Calculated properties

[transition-state theory on RPBE] a single Pd adatom at a close-packed step of fcc Co(100) (remark: the same calculation in r2SCAN+rVV10 missed its lab check on barriers; the prefactor is assumed, and may be tenfold off): rate per path of descending the step by exchange (25 °C) = 0.00039 s⁻¹, rate per path of descending the step by exchange (100 °C) = 0.57 s⁻¹, rate per path of descending the step by exchange (250 °C) = 2300 s⁻¹, rate per path of descending the step by exchange (400 °C) = 240000 s⁻¹
[RPBE on rescaled rev-vdW-DF2 geometries] F diffusion into the Cu(100) surface, the most weakly bound atom of an adsorbed layer of 5.1 F atoms/nm² (3 per cell), with the others left on the surface, from its most stable site on the surface to that 2.15 to 4.3 Å deep (remark: not checked against measurements; a lower route may have been missed; the saddle leads to a state with another adatom moved): overall barrier (without zero-point energy) = 3.05 eV
[TASK on r2SCAN+rVV10 geometries] short-circuited Pt(111)/Hf0.5Zr0.5O2(001)/Pt(111) capacitor with a polar Pca2_1 film, 8 cation planes thick, ordered alloy, fcc Pt strained to fit the film, abrupt single-domain model, polarization counted from cubic fluorite (remark: the same calculation in HSE06 missed its lab check; the electrode is strained by up to 5.7%; an electrode reconstructed): hole barrier (interface that the polarization points toward) = 1.75 eV
[DFT-r2SCAN] Ti on Ta's site in amorphous Ta40W35Si25, mean over sites (remark: not checked against measurements; a learned potential made the glass; only 2 sites gave a value; sites were chosen for an easy hop of the host's atom): binding energy to a neighbouring Ta vacancy (positive if they attract) = 0.03 eV, barrier to hop into a neighbouring Ta vacancy = 0.66 eV, activation energy of the vacancy hop relative to Ta's own (barrier difference less binding) = -0.31 eV
[DFT-r2SCAN] HfO2 [Pca21], interstitial Cr, in the lowest form on its migration path (remark: the supercell may bias an open shell's anisotropy; not checked against measurements): lowest principal value of the elastic dipole (positive if it expands the crystal) (charge 0) = 13.2 eV, middle principal value of the elastic dipole (positive if it expands the crystal) (charge 0) = 15.6 eV, highest principal value of the elastic dipole (positive if it expands the crystal) (charge 0) = 18.0 eV
[G0W0@ωB97X-D3(BJ)//ωB97X-D3(BJ)] gaseous HfS, name: hafnium monosulfide (remark: not checked against measurements): binding energy of occupied level 1 (counted from the highest, with levels of like energy grouped) = 7.6 eV, binding energy of occupied level 2 (counted from the highest, with levels of like energy grouped) = 9.6 eV, binding energy of occupied level 3 (counted from the highest, with levels of like energy grouped) = 10.4 eV, binding energy of occupied level 4 (counted from the highest, with levels of like energy grouped) = 19.5 eV
[DFT-PBEsol] amorphous Ni72Al18N10 (a-Ni72Al18N10), melt-quenched, begun with parallel moments (remark: a learned potential made the glass): density = 7.47 g/cm³
[optB86b-vdW on r2SCAN geometries] Mo3Al [Pm-3n], Au on Al's site, rich limits set by the pure elements or spontaneous vacancies, ignoring other compounds (remark: not checked against measurements): solution energy (Mo-rich, Au from bulk Au) = 0.64 eV, solution energy (Al-rich, Au from bulk Au) = 1.55 eV
[rev-vdW-DF2//r2SCAN+rVV10] W(110), with half a layer of O in threefold hollows (2×1), after adsorbing 3.5 Cl per nm², removal of one surface atom as W(g), 1.13 nm² cell (remark: not checked against measurements; an upper bound): removal energy (at the easiest site found, with any ligands taken from the surface) = 9.92 eV
[HSE06-D3(BJ)//r2SCAN+rVV10 with a ωB97M-V cluster correction] low-cristobalite SiO2(101) carrying 4.9 single (Q³) SiOH groups per 100 Å², reaction O-GeCl3* + NH3 → O-GeCl2(NH2)* + HCl (co-reactant's ligand exchange; following O-H* + GeCl4 → O-GeCl3* + HCl; the grafted Ge is bonded to one O of the surface), 1.63 nm² cell (remark: not checked against measurements): adsorption energy before reaction (negative if bound) = -0.81 eV, reaction energy (from the separated reactants to the separated products) = 0.20 eV, reaction energy (from the separated reactants to the adsorbed products, before desorption) = -0.22 eV, desorption energy of the gaseous product = 0.42 eV
[DFT-r2SCAN] amorphous In-Ga-Zn-O (In:Ga:Zn = 1:3:2), Ga atom (neighbours O at 1.82, 1.86 and 1.90 Å; H at 1.60 Å; nearest metal In at 2.97 Å; 1.6 Å from the defect) at an O vacancy holding one H (charge -1; as H on metal; the missing O was bonded to 2 In, 1 Ga and 1 Zn; nearest metals Ga at 2.1 Å, In at 2.2 Å, Zn at 2.2 Å, In at 2.4 Å and Zn at 3.2 Å) (remark: such values missed their lab check; a learned potential made the glass; it may ionize in a larger cell; metals trap two of the electrons, and in HSE06 such forms are almost never as stable as charge +1): quadrupole coupling C_Q of ⁷¹Ga = -17.6 MHz, field-gradient asymmetry η = 0.56
[HSE06 on r2SCAN geometries] B-doped 4H-SiC (P6₃mc, 1.56% of C sites substituted, 7.6×10²⁰ cm⁻³), periodic array of neutral dopants, site beside 4 Si (quasi-cubic), at the undoped r2SCAN lattice, site symmetry 3m, no spin-orbit coupling (remark: not checked against measurements; another form is close in energy, and other methods may prefer it; unreliable, as the coarse k-mesh may polarize the carriers falsely; its carriers are neither clearly free nor bound): spin splitting of the conduction band edge (minority minus majority) = 0.006 eV
[HISS] threefold As with two Ga and one As neighbour, carrying a dangling bond, near the interface of Al2O3 on As-terminated GaAs(001), 1.2 Å into the GaAs from interface 1, the upper As-terminated (001) face of GaAs against Al2O3, total charge -1, reaction: As-H + H in a bond of the channel → bare As + H2 (remark: one path at one site in one model; the bonds that change differ from those named; not checked against measurements): reaction energy (final less initial state) = 0.21 eV
[DFT-r2SCAN] amorphous In-Ga mixed oxide with a molar In-to-Ga ratio of 1:1, O atom (bonded to 1 In and 2 Ga; 2.69 Å from the defect) at an O vacancy holding two H (charge 0; as two H on metals; the missing O was bonded to 2 In and 2 Ga; nearest metals Ga at 2.2 Å, Ga at 2.2 Å, In at 2.3 Å, In at 2.8 Å and In at 3.4 Å) (remark: such values missed their lab check; a learned potential made the glass): quadrupole coupling C_Q of ¹⁷O = 6.00 MHz, field-gradient asymmetry η = 0.62
[r2SCAN+rVV10] bulk LaCl3 [P63/m], etch reaction LaCl3(s) + 3 HNMe2(g) → La(NMe2)3(g) + 3 HCl(g): overall reaction energy per atom removed = 7.91 eV
[PBEsol ΔSCF on r2SCAN+rVV10 geometries] AlN(0001), with three F for every four top Al atoms, N atom (bonded to 2 C and Si, and to Al of the surface) of intact adsorbed SiMe3(NMe2), coverage 1.00 per nm² (remark: not checked against measurements; the slab has an unscreened polarization field; a bond of the surface opens): core-level N 1s binding-energy shift (relative to N bonded to 2 C and Si in gaseous SiMe3(NMe2)) = 1.80 eV